Computed values

PBEsol on rescaled r2SCAN geometries run on an extra H atom in amorphous W2N, in one cell, at the most stable site, with nearby atoms W 1.94, W 1.96, W 1.98 Å away, without zero-point energy (remark: not checked against measurements; a learned potential made the glass) finished: energy change per atom on dissolving from H₂ gas into the most stable site = -0.51 eV
RPBE on rescaled r2SCAN geometries run on an extra H atom in amorphous Pd78Cu6Si16, mean over cells, without zero-point energy (remark: the same calculation in r2SCAN missed its lab check on diffusion barriers; a lowest site has an imaginary mode, so a lower one may exist; a learned potential made the glass) finished: energy change per atom on dissolving from H₂ gas into the most stable site = -0.04 eV
r2SCAN run on excess chlorine atom in a-WN, in one cell, at the most stable site, with nearby atoms W 2.44, W 2.47, W 2.48, N 2.63, N 2.70, N 2.79, W 3.00 Å away, without zero-point energy (remark: not checked against measurements; a most stable site has a host atom moved to another place, and a lower one may have been missed; a learned potential made the glass) finished: energy change per atom on dissolving from Cl₂ gas into the most stable site = 0.26 eV
RPBE on rescaled r2SCAN geometries run on an extra H atom in amorphous WSi2, in one cell, at the most stable site, with nearby atoms W 1.74, Si 2.11, Si 2.39 Å away, without zero-point energy (remark: not checked against measurements; a learned potential made the glass) finished: energy change per atom on dissolving from H₂ gas into the most stable site = 0.14 eV